DFT results

* B2 MgSc(110) slab, 5.0 Å film: PBEsol surface energy γ 1.06 J/m2
* ordered Cs0.5Rb0.5KSe3 (space group Cm, No. 8): PET-OMat-S+D3(BJ) (machine-learned potential) volume per atom 32.4 Å^3/atom
* L12 TaCo3(111) slab (space group Pm-3m, No. 221), 6.2 Å film: WC N(E) within ~0.2 eV of E_F 1.750 states/eV per atom
* ordered Sn0.2Ge0.8S0.2Te0.8 (space group Cm, No. 8): PBE lattice parameter a 7.688 Å, b 4.203 Å, length of lattice vector c 17.23 Å
* ordered InAl0.5Ga0.5S3 (space group R3, No. 146), cadmium substitutional on indium (Cd_In) (site 1 of 2), 1 in 6: PBEsol substitution energy E_sub 1.32 eV
* Ga2AlP3 (space group P3m1): PBE calculated largest E_g near the Fermi energy 1.642 eV, calculated gap between the highest occupied and lowest unoccupied levels 1.642 eV
* cristobalite-type AlPO4 (space group I-4, No. 82): PBE lattice parameter a 5.079 Å, length of lattice vector c 7.459 Å, crystal density 2.105 g/cm^3, mean nearest-neighbour distance 1.578 Å, separation of the closest pair of atoms 1.542 Å [lab value: AlPO4 (berlinite, P3121): density 2.57 g/cm³]
* HfSTe (space group P3m1, No. 156), atomically thin sheet, 1 layer: PBE+D3(BJ) N(E) within ~0.2 eV of E_F 0.221 states/eV per atom
* ZnGeN2(11-20) slab (space group R3m, No. 160), 9.7 Å film: LDA+U (remark: doubtful: it includes the strain energy of another functional's geometry) surface energy γ 1.63 J/m2
* Zn3InAlO6 (space group R3m, No. 160), gallium substitutional on zinc (Ga_Zn) (site 1 of 3), 1 in 12: r²SCAN (remark: doubtful) substitution energy E_sub 0.06 eV
* ordered Mg0.6Zn0.4O (space group C2/m, No. 12), aluminum substitutional on zinc (Al_Zn), 1 in 6: PBEsol substitution energy E_sub -1.42 eV
* CoNiGeSi (space group Pmn21): PBE lattice parameter a 3.266 Å, b 5.310 Å, length of lattice vector c 5.875 Å, crystal density 7.116 g/cm^3, mean nearest-neighbour distance 2.310 Å, separation of the closest pair of atoms 2.265 Å